With HSE06 on r2SCAN geometries, we obtain for an H atom (of a hydroxyl; nearest O at 1.010 and 1.62 Å; its O has Ga at 1.89 Å (which has 4 O), In at 2.16 Å (6 O)) at interstitial H (charge -1; as a hydroxyl; nearest metals Ga at 2.3 Å, Zn at 2.6 Å, In at 2.8 Å, In at 2.8 Å and Zn at 2.9 Å) in amorphous InGaZnO4 of low density (5.53 g/cm³) (remark: such values missed their lab check, which had only other elements; a learned potential made the glass; it may ionize in a larger cell; metals trap two of the electrons, and in HSE06 such forms are almost never as stable as charge +1; includes a lasting rearrangement of the glass) a ²H C_Q of 0.170 MHz and a quadrupole asymmetry parameter η of 0.12.